First-principles data

monoclinic Y<sub>6</sub>Hf<sub>12</sub>Ga<sub>4</sub>N<sub>9</sub> (space group C2/m, monoclinic) / PBEsol / heat of formation -1.3 eV per atom
tetragonal Mn<sub>7</sub>Ni<sub>2</sub>Al<sub>7</sub> (space group P4/mmm, tetragonal) / r²SCAN (remark: the magnetic order is undecided) / magnetic moment 0.1 μB per atom
Co2O3 (space group I41/amd) / r²SCAN+U / bulk modulus 178 GPa
monoclinic ScInGa<sub>2</sub>N<sub>4</sub> (space group Pc, monoclinic) / r²SCAN / volume 13 A^3/atom
tetragonal Ca<sub>3</sub>Co<sub>2</sub>PdN<sub>2</sub> (space group P-4m2, tetragonal) / r²SCAN / D<sub>calc</sub> 4.65 g/cm³ / ΔE vs. competing phases 29 meV atom⁻¹ / cohesive energy per atom 4.36 eV per atom / Fermi-level density of states 0.09 per eV per atom
orthorhombic Be<sub>3</sub>ZnGa<sub>4</sub>As<sub>4</sub>Te<sub>4</sub> (space group P222<sub>1</sub>, orthorhombic), (110) surface / r²SCAN / valence band maximum below the vacuum level 5.2 eV
trigonal InRe<sub>3</sub>N<sub>6</sub> (space group P3<sub>1</sub>, trigonal) / r²SCAN / shear elastic modulus 107 GPa / modulus of elasticity in tension 272 GPa
rhombohedral La<sub>3</sub>Pd<sub>2</sub> (space group R-3, rhombohedral) / r²SCAN / D<sub>calc</sub> 7.42 g/cm³ / ΔE vs. competing phases 23 meV atom⁻¹ / cohesive energy per atom 4.67 eV per atom / Fermi-level density of states 1.03 per eV per atom